Simulation summary

According to PET-OMat-S (machine-learned potential), rhombohedral BiWN3 (R3c, no. 161) has a volume of 13.4 Å³ per atom. According to GGA-PBEsol, orthorhombic TiCu2 (Cmmm, no. 65) has a volume of 13.1 Å³ per atom.